{"compound": "amorphous Ga-Zn-O with Ga:Zn = 1:1", "system": "Zn atom (bonded to 4 O; 3.87 Å from the defect) at interstitial H (charge -1; as a hydroxyl; nearest metals Zn at 2.3 Å, Zn at 2.4 Å, Ga at 2.6 Å, Zn at 2.9 Å and Ga at 2.9 Å)", "method": "HSE06 on r2SCAN geometries", "remark": "such values missed their lab check; a learned potential made the glass; metals trap two of the electrons; includes a lasting rearrangement of the glass", "C_Q(⁶⁷Zn) [MHz]": 13.2}
{"compound": "amorphous Ga-Zn oxide (Ga:Zn = 1:2)", "system": "Zn atom (bonded to 4 O; 3.38 Å from the defect) (the higher in coupling of 2 such) at an O vacancy holding one H (charge +1; as H on metal; the missing O was bonded to 1 Ga and 2 Zn; nearest metals Ga at 1.8 Å, Zn at 1.9 Å, Zn at 2.4 Å, Zn at 3.3 Å and Zn at 3.4 Å)", "method": "HSE06 on r2SCAN geometries", "remark": "such values missed their lab check; a learned potential made the glass", "C_Q(⁶⁷Zn) [MHz]": 32.9}
{"compound": "amorphous In-Zn-O with In:Zn = 1:5", "system": "Zn atom (bonded to 5 O at 2.04 to 2.35 Å), pristine structure from quench run 6", "method": "r2SCAN with semicore states", "remark": "such values missed their lab check; a learned potential made the glass", "C_Q(⁶⁷Zn) [MHz]": 5.6}
{"compound": "amorphous In-Zn oxide (In:Zn = 1:2)", "system": "Zn atom (bonded to 4 O; 2.45 Å from the defect) at interstitial H (charge -1; as a hydroxyl; nearest metals In at 2.4 Å, Zn at 2.5 Å, Zn at 2.5 Å, In at 2.6 Å and Zn at 3.4 Å)", "method": "LAK on r2SCAN geometries", "remark": "such values missed their lab check; a learned potential made the glass; it may ionize in a larger cell; metals trap two of the electrons, and in HSE06 such forms are almost never as stable as charge +1", "C_Q(⁶⁷Zn) [MHz]": -16.5}
{"compound": "amorphous In-Zn-O with In:Zn = 1:3", "system": "Zn atom (bonded to 4 O; 3.93 Å from the defect) at an O vacancy with one H 4.1 Å away (charge -1; as H on metal; the missing O was bonded to 1 In and 3 Zn; the metals nearest to the vacant site are In at 1.4 Å, Zn at 1.8 Å, Zn at 2.1 Å, Zn at 2.7 Å and Zn at 3.3 Å)", "method": "HSE06 on r2SCAN geometries", "remark": "such values missed their lab check; a learned potential made the glass; it may ionize in a larger cell; metals trap two of the electrons, and in HSE06 such forms are almost never as stable as charge +1", "C_Q(⁶⁷Zn) [MHz]": 16.3}
{"compound": "amorphous Ga-Zn-O with Ga:Zn = 1:5", "system": "Zn atom (bonded to 4 O; 2.47 Å from the defect) at interstitial H (charge +1; as a hydroxyl; nearest metals Zn at 2.4 Å, Zn at 2.5 Å, Zn at 2.5 Å, Zn at 2.6 Å and Zn at 2.8 Å)", "method": "LAK on r2SCAN geometries", "remark": "such values missed their lab check; a learned potential made the glass; includes a lasting rearrangement of the glass", "C_Q(⁶⁷Zn) [MHz]": 18.1}
{"compound": "amorphous In-Ga-Zn oxide (In:Ga:Zn = 2:1:3)", "system": "Zn atom (bonded to 4 O; 3.94 Å from the defect) at an O vacancy with one H 3.6 Å away (charge -1; as H on metal; the missing O was bonded to 1 In, 2 Ga and 1 Zn; the metals nearest to the vacant site are Ga at 1.3 Å, In at 1.7 Å, Zn at 2.7 Å, Ga at 3.1 Å and Zn at 3.3 Å)", "method": "LAK on r2SCAN geometries", "remark": "such values missed their lab check; a learned potential made the glass; metals trap two of the electrons, and in HSE06 such forms are almost never as stable as charge +1", "C_Q(⁶⁷Zn) [MHz]": 25.2}
{"compound": "non-crystalline In–Ga–Zn oxide with [In]:[Ga]:[Zn] = 1:3:6", "system": "Zn atom (bonded to 4 O; 3.23 Å from the defect) at interstitial H (charge -1; as H on metal; nearest metals Zn at 1.6 Å, Zn at 1.7 Å, Zn at 2.8 Å, Zn at 2.8 Å and Ga at 2.9 Å)", "method": "HSE06 on r2SCAN geometries", "remark": "such values missed their lab check; a learned potential made the glass; usually not the lowest form at this charge; includes a lasting rearrangement of the glass", "C_Q(⁶⁷Zn) [MHz]": 33.8}